Simulation summary

We ran r2SCAN+rVV10 on Mo(NtBu)2(NMe2)2 adsorbed on bare β-Mo2N(001) (0.69 intact molecules per nm²) (remark: the surface is metastable, as it has a lower form) and found that its minimum Mo–Mo bond length, adsorbate to surface is 2.90 Å, its shortest adsorbate–surface N–Mo distance is 2.02 Å, its maximum change in Mo–N bond length upon adsorption is 0.276 Å, its maximum change in C–N bond length upon adsorption is 0.038 Å and its maximum change in C–H bond length upon adsorption is 0.017 Å. We ran rev-vdW-DF2 on Mo((CH3)3CN)(N(CH3)2) adsorbed on Mo(111) and found that its shortest bond between an Mo atom of the adsorbate and an Mo atom of the surface is 2.51 Å, its shortest C-Mo distance (adsorbate C, surface Mo) is 2.69 Å, its shortest N-Mo distance (adsorbate N, surface Mo) is 2.10 Å, its largest C-C bond length inside the adsorbate is 1.54 Å, its longest molybdenum-nitrogen bond length in the adsorbate is 2.14 Å and its C–N bond length in the adsorbate is 1.48 Å.